We ran r2SCAN meta-GGA on MoPd3 (I4/mmm) and found that its mean atoms-in-molecules (AIM) charge on Mo is 1.03 e and its mean atoms-in-molecules (AIM) charge on Pd is -0.34 e.

We ran r2SCAN+U on Rb3WCl2F6 (P-3m1) and found that its mean atoms-in-molecules (AIM) charge on Rb is 0.89 e, its mean atoms-in-molecules (AIM) charge on W is 3.19 e, its mean atoms-in-molecules (AIM) charge on Cl is -0.84 e and its mean atoms-in-molecules (AIM) charge on F is -0.70 e.